compound  space group  system  theory  remark  result
tetragonal SrRuO$_3$  I4/mcm, no. 140  Ge$_{\mathrm{O}}$ defect (6-fold site), substitution level 1/24  r²SCAN  -  substitutional energy 6.78 eV
Hf$_4$ZrS$_4$Se$_6$  -  Sb$_{\mathrm{Se}}$ defect (site 4 of 6) in a sheet, 16.7% Sb-doped  HSE  doubtful  net μ$_{spin}$ per cell 0.000 Bohr magnetons; largest atomic spin magnetic moment 0.000 Bohr magnetons
Na$_3$Ca$_2$BiO$_6$(001) surface  Fddd, no. 70  slab thickness = 10.0 Å  HSE  -  electron affinity 1.92 eV
LaPdBi2  C2/m  neutral Pd vacancy, 32-atom cell  GGA-PBEsol  -  average outward displacement of the defect's nearest neighbors -0.108 Å; maximum host-atom displacement Δr$_{max}$ 0.121 Å